Computed values

r2SCAN gives an O atom (bonded to 2 In, 1 Ga and 1 Zn; 3.97 Å from the defect) at an O vacancy holding two H (charge 0; as two H on metals; the missing O was bonded to 1 Ga and 3 Zn; nearest metals Zn at 1.9 Å, Zn at 2.0 Å, Zn at 2.5 Å, Ga at 3.2 Å and Zn at 3.3 Å) in amorphous In-Ga-Zn oxide (In:Ga:Zn = 2:1:3) (remark: not checked against measurements; a learned potential made the glass; with the core hole its sign may differ) an O 1s XPS binding energy shift (initial-state approximation) referenced to the mean of all O sites in the defect-free film of -0.14 eV and an O 1s binding energy shift in the initial-state approximation, relative to the same atom without the defect of -0.21 eV.
HSE06 gives interstitial O near the interface of Al2O3 on GaN(0001) (0.0 Å into the GaN from interface 2, the N face, (000-1), of GaN against Al2O3, bonded to 3 Ga at charge +2, bonded to 3 Al at charge -2) (remark: one site in one model; a metastable level; includes a wider rearrangement of the stack; the defect moves or rebonds away from this site; its depth differs with its charge; this method missed its lab check; includes rebonding) an optical (vertical) defect level for charge +1 → 0, referenced to the valence band edge of GaN of 3.31 eV, a structural relaxation energy after vertical charging, q = +1 to q = 0 of 2.36 eV, an optical (vertical) defect level for charge 0 → +1, referenced to the valence band edge of GaN of -0.14 eV, a structural relaxation energy after vertical charging, q = 0 to q = +1 of 1.10 eV and a mass-weighted displacement ΔQ between charge states +1 and 0 of 22.0 amu^½ Å.
r2SCAN predicts that Zr at the (21-31) twin boundary in hcp Ru (one solute atom per 0.93 nm²) (remark: this method missed its lab check) has an E$_{seg}$,min (from a bulk Ru substitutional site, negative if bound) of -1.29 eV.
r2SCAN on HSE06 geometries predicts that a Sr–Ta defect pair ($\mathrm{Sr_{Hf}}$–$\mathrm{Ta_{Hf}}$) in monoclinic HfO$_{2}$ (charge 0, spin 1/2, about C1 symmetry, nucleus: Sr with 7 O at 2.32 to 2.47 Å, part of the defect, 2.37 Å from the atom with the most spin) (remark: the sign means little, as η is near 1) has a ⁸⁷Sr quadrupolar coupling constant C$_{Q}$ of 70.7 MHz.
PBEsol on HSE06 geometries gives Ag on Ga's site in beta-Ga2O3 [C2/m] (charge -1, spin 1/2, on the Ga site with 6 O at a mean 2.00 Å, about C1 symmetry, nucleus: Ag with 6 O at 2.08 to 2.41 Å, part of the defect and with the most spin) (remark: transition-metal guests' couplings missed their lab check; the orbital term is left out, and may be large) a ¹⁰⁷Ag isotropic hyperfine parameter A$_{iso}$ of 56.9 MHz and a b(¹⁰⁷Ag) (A∥ = a + 2b) of 31.3 MHz.
HSE06 on r2SCAN geometries gives an O atom (neighbours Ga at 1.86 Å (which has 4 O), Zn at 2.00 Å (4 O), Zn at 2.01 Å (2 O), Zn at 2.31 Å (4 O); 2.87 Å from the defect) at an O vacancy with one H 2.3 Å away (charge -1; as H on metal; the missing O was bonded to 1 Ga and 3 Zn; the metals nearest to the vacant site are Zn at 1.3 Å, Ga at 1.5 Å, Zn at 2.0 Å, Zn at 2.4 Å and Zn at 3.5 Å) in amorphous ternary oxide containing gallium and zinc in a mole ratio of 1 to 5 (remark: such values missed their lab check; a learned potential made the glass; metals trap two of the electrons, and in HSE06 such forms are almost never as stable as charge +1) a ¹⁷O quadrupole coupling C_Q (eQV_zz/h) of -3.52 MHz and an asymmetry η$_{Q}$ of the quadrupole coupling tensor of 0.80.
optB86b-vdW gives a parallel CdI$_{2}$ homobilayer with the stacking sequence AbC BcA (site letters run upward through the stack, cations lowercase and anions uppercase) (remark: not checked against measurements) a rigid-layer shear mode frequency of 11.3 cm⁻¹ and a rigid-layer breathing mode frequency of 22.5 cm⁻¹.
PBE0-D3(BJ)/SMD//B3LYP-D4 with no outer waters gives the aqueous conversion of [WO3(C3H4O3)]²⁻ (distorted trigonal bipyramidal, singlet, ligand bound by 1 alcohol O and 1 carboxyl O) to [WO2(C3H4O3)(OH)2]²⁻ (octahedral, singlet, ligand bound by 1 alcohol O and 1 carboxyl O) (balanced by liquid water; ligand, in any protonation state: L-lactate) (remark: not checked against measurements) a change in standard Gibbs free energy at 25 °C of 20.3 kJ mol⁻¹.
PBE0-D3(BJ)//ωB97X-D3(BJ) gives the gas-phase abstraction Ni(tmeda)Cl$_{2}$ + F → Ni(CH$_{3}$N(CH$_{3}$)CH$_{2}$CHN(CH$_{3}$)CH$_{3}$)Cl$_{2}$ + HF (tmeda: tetramethylethylenediamine) (remark: the same calculation in ωB97M-V missed its lab check on activation energies; spin-contaminated; part of the path wasn't followed, so the barrier may be higher) a ΔH‡ (298 K, doublet path, vs. separated reactants) of -112.7 kJ mol⁻¹.
r2SCAN predicts that an O atom (bonded to 2 In and 1 Ga; 3.04 Å from the defect) at two interstitial H from a split H2 (charge 0; as one H on metal and a hydroxyl; the metals nearest to either H are In at 1.8 Å, Ga at 2.3 Å, In at 2.7 Å, In at 2.7 Å and In at 2.8 Å) in amorphous In-Ga oxide (In:Ga = 1:1) (remark: not checked against measurements; a learned potential made the glass; with the core hole its sign may differ) has an O 1s XPS binding energy shift (initial-state approximation) referenced to the mean of all O sites in the defect-free film of -0.08 eV and an O 1s binding energy shift in the initial-state approximation, relative to the same atom without the defect of -0.24 eV.
ωB97M-V//r2SCAN+rVV10 gives the ligand transfer F* + SiCl2(CH3)2 → Cl* + SiFCl(CH3)2, which hands Cl to a top Al atom (originally bonded to 5 F) on α-AlF$_{3}$(01$\bar{1}$2), five-coordinated site (cell area 1.92 nm²) (remark: not checked against measurements; the ligand ends on another atom) a ΔE from the most strongly bound state found to the isolated products of 1.57 eV.
rev-vdW-DF2 predicts that the reaction Ir(EtCp)(chd)* → Ir(cyclo[C(CHCH3)CHCHCHCH])(chd)* + H* on Ir(211) precovered with 1.6 (EtCp) per nm² (1.82 nm² cell, chd: 1,3-cyclohexadiene) has a carbon-hydrogen distance in the activated complex (bond being broken) of 1.56 angstrom, a magnitude of the imaginary frequency at the transition state in the rigid-slab approximation of 885 cm⁻¹, a net Bader charge of the adsorbate at the transition state of -0.47 e and a zero-point energy correction to the forward activation energy of -0.14 eV.
rev-vdW-DF2 predicts that NH$_{2}$NH adsorbed on Rh(211) precovered with 1.7 hfac per nm² (1.78 nm² cell, hfac: hexafluoroacetylacetonate) (remark: the layer rearranges into a higher form than its reference, and a lower one may exist; the layer has a lower arrangement that the search missed; the search may have missed a lower arrangement of the layer) has a nearest-neighbour N_ads–Rh_surf distance of 2.05 angstrom, a d$_{max}$(N-H) within the adsorbate of 1.05 angstrom and an adsorbate N–N bond length of 1.40 angstrom.
rev-vdW-DF2 predicts that the reaction Ni(CH2CHCH2)(Cp)* → Ni(CH2CCH2)(Cp)* + H* on Si-terminated NiSi2(111) precovered with 5.2 I per nm² (A = 1.15 nm²) (remark: this method missed its lab check on clean surfaces' barriers; it binds differently on the clean surface; the clean surface's value is doubtful) has an E$_{TS}$(covered) − E$_{TS}$(clean), both relative to the gas phase of 0.77 eV.
ωB97M-V//r2SCAN+rVV10 gives the reaction Ni* + 2 F* + 2 Si(CH3)3(OCH3)(g) → Ni vacancy + Ni(OCH3)2(g) + 2 SiF(CH3)3(g) at a top Ni atom (originally bonded to 5 F) on NiF2(110) (1.20 nm² cell) (remark: r2SCAN+rVV10 missed its lab check on which materials etch) a ΔE$_{rxn}$ per atom removed (overall reaction) of 5.09 eV.
PBEsol on r2SCAN geometries predicts that Sn interstitial in hydrogenated amorphous silicon carbonitride (a-SiCN:H, 21 at.% H) (averaged over the lowest-energy site in each cell) (remark: not checked against measurements; the glass is a bond-switching model; the guest binds to a flaw of the glass in some cells; charge or spin leaves the guest in some cells; a charge between them is left out, as it didn't stay on the guest; inside a band) has an E(2+/4+) - E$_{VBM}$ of -0.11 eV.
LAK on r2SCAN geometries predicts that a Zn atom (neighbours O at 1.93, 1.96, 2.01 and 2.01 Å; nearest metal Zn at 2.68 Å; 3.13 Å from the defect) at an O vacancy holding one H (charge 0; as H on metal; the missing O was bonded to 1 In and 2 Zn; nearest metals Zn at 1.7 Å, Zn at 2.0 Å, In at 2.3 Å, Zn at 3.0 Å and Zn at 3.1 Å) in amorphous indium gallium zinc oxide with an atomic ratio of In:Ga:Zn = 1:1:2 (remark: a learned potential made the glass; this form is never the stable one in HSE06) has a N$_{s}$↑ − N$_{s}$↓ in the atom's PAW sphere of 0.001 electrons, a p contribution to the atom's net spin in its projector augmented-wave (PAW) sphere of 0.001 electrons and a d-orbital spin population in the atom's PAW sphere of 0.002 electrons.
r2SCAN with HSE06 band edges predicts that Sn on Mg's site in MgZn3Se4 [P-43m] (an ordered alloy, in the growth that favours it most, with chemical potentials relative to the elements of 0 eV for Sn and -2.04 eV for Mg) (remark: not checked against measurements) has a defect formation energy ΔH$_{D}$,q (q = +2, E$_{F}$ = E$_{V}$) of -1.60 eV, a defect formation energy ΔH$_{D}$,q (q = +1, E$_{F}$ = E$_{V}$) of -0.28 eV, a defect formation energy ΔH$_{D}$,q (q = 0, E$_{F}$ = E$_{V}$) of 1.46 eV, a defect formation energy ΔH$_{D}$,q (q = -1, E$_{F}$ = E$_{V}$) of 4.82 eV, a defect formation energy ΔH$_{D}$,q (q = -2, E$_{F}$ = E$_{V}$) of 7.72 eV and a formation energy (E$_{F}$ = E$_{g}$/2) of 1.04 eV.
r2SCAN predicts that a Li dopant on an Y site ($\mathrm{Li_{Y}}$) in trigonal YOF (remark: this charge state isn't settled) has a nearest-neighbour distance d$_{NN}$ of Li (neighbour: F), charge +3 of 1.92 angstrom, a distance of the Li atom from the lattice site, charge +3 of 1.10 angstrom, a nearest-neighbour distance d$_{NN}$ of Li (neighbour: F), charge +2 of 1.97 angstrom, a distance of the Li atom from the lattice site, charge +2 of 0.96 angstrom, a nearest-neighbour distance d$_{NN}$ of Li (neighbour: F), charge +1 of 1.99 angstrom and a distance of the Li atom from the lattice site, charge +1 of 0.76 angstrom.
HISS gives V_O near the GeO$_{2}$/Ge(001) interface (4.8 Å from interface 1 in a-GeO$_{2}$, coordinated by 2 Ge) (remark: one site in one model; not converged with the cell's size; the same calculation in HSE06 missed its lab check) a disproportionation energy U_eff for 2 D^q → D^(q+1) + D^(q−1), q = +1 of 0.96 eV.
PBEsol ΔSCF on r2SCAN+rVV10 geometries gives a C atom (in C2H3O; bonded to 3 H and C) of reacted acetic acid (split into C2H3O (on Ti) and OH (on Ti)) on bare Ti(0001) surface (coverage 0.84 × 10¹⁴ cm⁻²) (remark: its lab check passed, but had no case like this; other products may be lower) a C 1s binding energy (referenced to the Fermi level, calibrated to one measured line) of 285.03 eV.
r2SCAN predicts that an O atom (bonded to 2 Ga and 1 Zn; 2.86 Å from the defect) at interstitial H (charge -1; as a hydroxyl; nearest metals Ga at 2.3 Å, Ga at 2.4 Å, Ga at 2.4 Å, Zn at 2.7 Å and Ga at 3.1 Å) in amorphous ternary oxide containing gallium and zinc in a mole ratio of 5 to 1 (remark: such values missed their lab check; a learned potential made the glass; metals trap two of the electrons; includes a lasting rearrangement of the glass) has a ¹⁷O quadrupole coupling C_Q (eQV_zz/h) of 5.37 MHz and an asymmetry η$_{Q}$ of the quadrupole coupling tensor of 0.81.
r2SCAN-D4//ωB97X-D3(BJ) gives the gas-phase ion-pair formation e⁻ + VH(OEt)3 → VH(OEt)2⁻ + OEt⁺ (rearranged) + e⁻ (remark: not checked against measurements) a thermochemical reaction threshold ΔE(0 K) of 9.31 eV.
r2SCAN gives Ru hopping between interstitial positions in Hf1 O4 Si1 [I4$_{1}$/amd, tetragonal] (path: the lowest for long-range travel along one line, charge +2) (remark: a change of spin could lower the barrier; the supercell may bias an open shell's anisotropy; a doubtful electronic state; not checked against measurements) a ΔP$_{min}$, lowest principal value of the transition-state elastic dipole tensor less the orientational average of the ground-state one (P > 0 for expansion) of -2.1 eV, a middle eigenvalue of ΔP = P$_{saddle}$ − ⟨P$_{ground}$ state⟩, with ⟨ ⟩ the average over orientations (positive for lattice expansion) of 10.4 eV and a highest principal value of the activation elastic dipole tensor (saddle point minus orientation-averaged ground state, positive for expansion) of 15.5 eV.